[LAK on r2SCAN geometries] amorphous InGaZnO4 cooled from the melt at 3 K/ps, O atom (bonded to 1 In, 1 Ga and 1 Zn; 2.75 Å from the defect) at interstitial H (charge -1; as a hydroxyl; nearest metals Zn at 2.2 Å, In at 2.6 Å, Ga at 2.6 Å, In at 2.7 Å and In at 2.8 Å) (remark: such values missed their lab check; a learned potential made the glass; metals trap two of the electrons, and in HSE06 such forms are almost never as stable as charge +1; includes a lasting rearrangement of the glass): nuclear quadrupole coupling constant C_Q of ¹⁷O = 3.75 MHz